Crystal	Space group	Case	Theory	Remark	Lowest stable charge state q_min [e]
baddeleyite (ZrO₂)	-	Ga-Mg pair (Ga_{Zr}–Mg_{Zr})	DFT-HSE06	shallow levels aren't counted	-3
beta-Si₃N₄	#176	B-Ge pair (B_{Si}–Ge_{Si})	DFT-HSE06	some electrons of B_Si–Ge_Si(-3) may be the host's own; shallow levels aren't counted	-3
monoclinic HfO₂	#14	C-La pair (C_{O}–La_{Hf})	DFT-HSE06	shallow levels aren't counted	-3
monoclinic Ga₂O₃	-	gallium–oxygen divacancy (V_{Ga}–V_{O})	DFT-HSE06	v_Ga–v_O can rearrange into a lower defect; shallow levels aren't counted	-1
cubic Y₂O₃	#206	vacancy-H pair (V_{Y}–Hᵢ)	DFT-HSE06	shallow levels aren't counted	-4
quartz (SiO₂)	#154	C-vacancy pair (C_{Si}–V_{Si})	DFT-HSE06	C_Si–v_Si(-4) may not be converged; C_Si–v_Si can rearrange into a lower defect; shallow levels aren't counted	-4
rutile TiO₂	-	Mg-H pair (Mg_{Ti}–Hᵢ)	DFT-HSE06	sensitive to the host's soft mode; shallow levels aren't counted	-1
As1 Ga1	-	O-Si pair (O_{As}–Si_{Ga})	DFT-HSE06	O_As–Si_Ga(-2) has rearranged away from the named sites; shallow levels aren't counted	-2
zinc-blende SiGe	#216	C-H pair (C_{Si}–Hᵢ), an ordered alloy	DFT-HSE06	C_Si–H_i(-1) can rearrange into a lower defect; C_Si–H_i can rearrange into a lower defect; shallow levels aren't counted	-1
Ga1 In1 O4 Zn1	#10	Al-N pair (Al_{Ga}–N_{O}), an ordered alloy	DFT-HSE06	shallow levels aren't counted	-1
ZnTe	F-43m	Cl on Te's site next to N on Te's site	DFT-HSE06	the host may rearrange around Cl_Te–N_Te(-2); shallow levels aren't counted	-2
Ga1 N1	-	Ca-F pair (Ca_{Ga}–Fᵢ)	DFT-HSE06	Ca_Ga–F_i can rearrange into a lower defect; shallow levels aren't counted	-2
Hf1 O4 Zr1	#7	W-Y pair (W_{Hf}–Y_{Hf}), an ordered alloy	DFT-HSE06	some electrons of W_Hf–Y_Hf(-5) may be the host's own; W_Hf–Y_Hf(-5) may not be converged; shallow levels aren't counted	-5